Simulation summary

compound  space group  functional  result
AlBiSr2Te5  No. 36  r²SCAN+rVV10  nearest neighbours (Al–Te) 2.57 Å; nearest neighbours (Bi–Te) 2.98 Å; nearest neighbours (Sr–Te) 3.34 Å
UNiRbSe3  No. 63  r²SCAN+rVV10  nearest neighbours (Ni–Se) 2.40 Å; nearest neighbours (U–Se) 2.79 Å; nearest neighbours (Rb–Se) 3.41 Å
IrTh2Cl2  No. 12  r²SCAN+rVV10  states at Fermi level with spin-orbit coupling 0.70 per eV per atom
Al2Ir2Y  No. 129  DFT-r2SCAN  reflectance (450 nm) 58 %; reflectance (550 nm) 51 %; reflectance (633 nm) 55 %; reflectance (650 nm) 55 %